An O atom (in ClH3MoO3; bonded to H and Mo; donating an H bond to O) of the adsorbed product of the step O-MoCl2(OH)2* + H2O → O-MoCl(OH)3* + HCl (earlier: MoCl5 binds at O-H and loses Cl as HCl, then H2O replaces the grafted group's Cl with OH, releasing HCl (twice)) on hydroxylated α-cristobalite SiO2(101) (single silanols, 4.9 OH/nm²) (coverage 0.61 per nm²) was studied in r2SCAN on r2SCAN+rVV10 geometries (remark: the product may have lower forms), where its Bader effective charge of oxygen in the ground state equals -1.11 e, its atoms-in-molecules (AIM) charge on O with the core vacancy present and its charge counted equals -0.74 e and its number of electrons gained by the adsorbate on core-hole formation from Bader analysis, which overestimates the charge transfer equals 0.21.